HSE06 on r2SCAN geometries run on amorphous InGaZnO4 of low density (5.24 g/cm³), Zn atom (bonded to 5 O; 2.75 Å from the defect) at interstitial H (charge -1; as a hydroxyl; nearest metals Zn at 2.4 Å, In at 2.7 Å, Zn at 2.8 Å, In at 2.9 Å and In at 2.9 Å) (remark: such values missed their lab check; a learned potential made the glass; it may ionize in a larger cell; metals trap two of the electrons, and in HSE06 such forms are almost never as stable as charge +1) finished: ⁶⁷Zn quadrupole coupling C_Q (eQV_zz/h) = 17.0 MHz